{"compound": "HoAuPb", "space_group": "F-43m", "system": "(110) surface, 4.8 Å film", "method": "r2SCAN", "surface energy γ [J m-2]": 0.80}